DFT results

- Na3CrCO7P (P21/m): r²SCAN+U shifted to the HSE06 gap refractive index at 589 nm (along b) 1.56, refractive index at 589 nm (at 23° from a) 1.62, refractive index at 589 nm (at 24° from c) 1.63
- H2BrI (Cm): r²SCAN+rVV10 shifted to the HSE06 gap refractive index at 589 nm (along b) 1.67, refractive index at 589 nm (at 16° from c) 1.91, refractive index at 589 nm (at 17° from a) 1.93